Calculated properties

crystal  space group  case  theory  remark  result
SnSeS  Pc, no. 7  -  TM  -  orientationally averaged effective hole mass (harmonic average) 0.541 m_0
LuSc2CuO6  P-1  -  PBEsol  doubtful  orientationally averaged effective hole mass (harmonic average) 1.268 m_0
Sc2SrS4  Cmcm, no. 63  -  r²SCAN  -  orientationally averaged effective hole mass (harmonic average) 0.645 m_0
SbSeO  C2, no. 5  isolated sheet, 1L  r2SCAN+D3(BJ)  -  orientationally averaged effective hole mass (harmonic average) 0.285 m_0
Sr3PSb  Pmmn, no. 59  -  HLE17  -  orientationally averaged effective hole mass (harmonic average) 0.912 m_0
ordered Hf0.6Ti0.4S2  C2/m, no. 12  -  rVV10  -  orientationally averaged effective hole mass (harmonic average) 0.639 m_0
Ga4SiGeTe2  I-4, no. 82  -  PBEsol  -  orientationally averaged effective hole mass (harmonic average) 0.090 m_0; shear modulus (VRH average) 30.61 GPa; Hill-averaged Young's modulus 77.38 GPa; largest normal-mode wavenumber at the simulation cell's Brillouin-zone center 387.4 1/cm; enthalpy of mixing ΔH_mix from the I-42d end members Ga2GeTe and Ga2SiTe 0.379 meV per atom; ν_VRH 0.264
VCsCl6  F-43m, no. 216  -  HISS  doubtful  orientationally averaged effective hole mass (harmonic average) 2.925 m_0
BaSeAsPO8  Cm, no. 8  -  r²SCAN  doubtful  orientationally averaged effective hole mass (harmonic average) 2.947 m_0
Cu3KRb2As2  R-3m, no. 166  -  MS1  -  orientationally averaged effective hole mass (harmonic average) 1.085 m_0
Cs2TiBr5I  I4mm  -  PBEsol  -  orientationally averaged effective hole mass (harmonic average) 0.796 m_0; shear modulus (VRH average) 5.99 GPa; Hill-averaged Young's modulus 15.22 GPa; C11 20.31 GPa; C12 5.07 GPa
CoI3  C2/m  sheet, 1 layer  rVV10  -  orientationally averaged effective hole mass (harmonic average) 5.107 m_0
Mg3S2Se  Cm, no. 8  -  HSE06  -  orientationally averaged effective hole mass (harmonic average) 0.669 m_0
CuLi4NCl2  Immm, no. 71  -  PBEsol  -  orientationally averaged effective hole mass (harmonic average) 1.020 m_0; shear modulus (VRH average) 22.88 GPa; Hill-averaged Young's modulus 57.80 GPa; ν_VRH 0.263; polycrystalline longitudinal elastic wave velocity v_l 5.459 km/s
PtHf2S6  C2/m, no. 12  -  r2SCAN+D3(BJ)  doubtful  orientationally averaged effective hole mass (harmonic average) 0.645 m_0
WSSe  Pm  sheet, 1 layer  rVV10  -  orientationally averaged effective hole mass (harmonic average) 0.449 m_0
ordered Ba0.5Sr0.5Cl2  R-3m, no. 166  -  PBEsol  -  orientationally averaged effective hole mass (harmonic average) 1.157 m_0; shear modulus (VRH average) 13.50 GPa; Hill-averaged Young's modulus 35.97 GPa; C11 52.08 GPa; C12 26.14 GPa
SnHfS4  C2/c, no. 15  -  LDA  -  orientationally averaged effective hole mass (harmonic average) 0.977 m_0
MnS2O6F2  P-3, no. 147  isolated sheet, 1L  rVV10  doubtful  orientationally averaged effective hole mass (harmonic average) 4.634 m_0
WMoSeTe3  Pmn21  sheet, 2 layers  MVS  doubtful  orientationally averaged effective hole mass (harmonic average) 0.562 m_0
LaSeO3F  P21/m  -  PBEsol  -  orientationally averaged effective hole mass (harmonic average) 1.974 m_0; shear modulus (VRH average) 14.47 GPa; Hill-averaged Young's modulus 38.52 GPa; ν_VRH 0.331; polycrystalline longitudinal elastic wave velocity v_l 3.729 km/s
Al2CuAgTe4  I-42m, no. 121  -  PBEsol  -  orientationally averaged effective hole mass (harmonic average) 0.205 m_0; shear modulus (VRH average) 20.51 GPa; Hill-averaged Young's modulus 54.65 GPa; C11 71.62 GPa; C12 46.58 GPa
V4Li2Na2SeS7  Cm, no. 8  -  r²SCAN  -  orientationally averaged effective hole mass (harmonic average) 1.087 m_0; enthalpy of mixing ΔH_mix from the P-3m1 end members NaLiV2S4 and NaLiV2Se4 4.677 meV per atom
HgZn2S3  Cmc21, no. 36  -  PBEsol  -  orientationally averaged effective hole mass (harmonic average) 0.305 m_0; shear modulus (VRH average) 26.99 GPa; Hill-averaged Young's modulus 71.98 GPa; largest normal-mode wavenumber at the simulation cell's Brillouin-zone center 330.2 1/cm; ν_VRH 0.333; polycrystalline longitudinal elastic wave velocity v_l 4.379 km/s